First-principles data

| compound | space group | method | volume [Å³/atom] |
|---|---|---|---|
| MgHf₂TiN₄ | P4/mmm, no. 123 | OFR2 | 11 |
| Zr₃Cu₃GeSi₂ | Fmmm, no. 69 | r2SCAN | 16 |
| ZnTeO₄ | Pbcn, no. 60 | r2SCAN+rVV10 | 11 |
| TaWCoPb | P4/nmm, no. 129 | r2SCAN | 19 |
| Cu₄Te | P-3, no. 147 | r2SCAN | 17 |
| Fe12Al4C3 | Im-3m | r2SCAN | 11 |
| LuBiO₄ | P4/nbm, no. 125 | r2SCAN+rVV10 | 12 |
| Hf₆Be₂PbSi₄Te₂ | Cmmm, no. 65 | r2SCAN+rVV10 | 18 |
| Zn₅Sn₄Ta₂O₁₈ | R-3, no. 148 | r2SCANh | 11 |
| RbBaBiF₆ | Cc, no. 9 | r2SCAN+U | 19 |
| Ti₄Sb₃O₂ | P4/mmm, no. 123 | r2SCAN | 20 |
| YRhGeO₅ | Pbam, no. 55 | r2SCAN | 11 |